[RPBE//rev-vdW-DF2] *CH3CH(CH3)OH → *CH3CH(CH2)OH + *H on CO*-precovered Rh(111), 9.9 CO* nm⁻², in-plane cell area 1.01 nm² (remark: any barrier to entering the layer is left out): TS energy vs. gas-phase reactant = 2.25 eV